Computed values

compound	space group	theory	result	measured
CaC	Immm	DFT-r2SCAN	theoretical density 2.48 g/cm^3; energy relative to competing phases 154 meV atom⁻¹; atomisation energy per atom 4.93 eV per atom; DOS at the Fermi level 0.59 per eV per atom	-
rock-salt CsH	-	DFT-r2SCAN	theoretical density 3.43 g/cm^3; energy relative to competing phases -70 meV atom⁻¹; atomisation energy per atom 1.77 eV per atom	density = 3.41 g/cm³ (cubic), cohesive energy = 82 kcal/mol, or 1.78 eV per atom (atomization energy per formula unit)
TiAlRbO4	Cm	DFT-r2SCAN	theoretical density 2.90 g/cm^3; energy relative to competing phases 7 meV atom⁻¹; atomisation energy per atom 5.96 eV per atom	-
Rb2GeTe2S	C2/m	r2SCAN+rVV10	theoretical density 3.94 g/cm^3; energy relative to competing phases 19 meV atom⁻¹; atomisation energy per atom 3.17 eV per atom	-
K4PdH4Te	P4/mmm	DFT-r2SCAN	theoretical density 2.45 g/cm^3; energy relative to competing phases 5 meV atom⁻¹; atomisation energy per atom 2.52 eV per atom	-
TaSiTe	P4/nmm	r2SCAN+rVV10	theoretical density 8.88 g/cm^3; energy relative to competing phases 57 meV atom⁻¹; atomisation energy per atom 5.65 eV per atom; DOS at the Fermi level 0.39 per eV per atom	-
InTlS2-II	-	r2SCAN+rVV10	theoretical density 6.69 g/cm^3; energy relative to competing phases -41 meV atom⁻¹; atomisation energy per atom 3.50 eV per atom	-
AuPd3H	Pm-3m	DFT-r2SCAN	theoretical density 13.28 g/cm^3; atomisation energy per atom 3.70 eV per atom; DOS at the Fermi level 0.63 per eV per atom	-
Zr6FeSn2	P-62m	DFT-r2SCAN	theoretical density 7.19 g/cm^3; energy relative to competing phases 25 meV atom⁻¹; atomisation energy per atom 5.42 eV per atom; DOS at the Fermi level 0.96 per eV per atom	-
CsNbMoN4	F-43m	DFT-r2SCAN	theoretical density 3.83 g/cm^3; energy relative to competing phases 49 meV atom⁻¹; atomisation energy per atom 5.28 eV per atom	-
Au4Tl3	R-3m	DFT-r2SCAN	theoretical density 14.52 g/cm^3; energy relative to competing phases 27 meV atom⁻¹; atomisation energy per atom 2.87 eV per atom; DOS at the Fermi level 0.31 per eV per atom	-
PtMg2	I4/mcm	DFT-r2SCAN	theoretical density 7.17 g/cm^3; energy relative to competing phases -33 meV atom⁻¹; DOS at the Fermi level 0.23 per eV per atom	-
Cd2NiSr	Cmcm	DFT-r2SCAN	theoretical density 6.74 g/cm^3; energy relative to competing phases 94 meV atom⁻¹; atomisation energy per atom 2.34 eV per atom; DOS at the Fermi level 0.55 per eV per atom	-
cubic perovskite CsCaF3	Pm-3m	DFT-r2SCAN	theoretical density 4.14 g/cm^3; energy relative to competing phases -11 meV atom⁻¹; atomisation energy per atom 4.82 eV per atom	-
NbO4Cl	P21	r2SCAN+D4	theoretical density 3.67 g/cm^3	-
Hg3SiS2F6	P-3m1	vdW-DF-cx	theoretical density 6.25 g/cm^3	Hg3SiS2F6 (β, hexagonal): density = 6.73 g/cm³ (direct experimental density)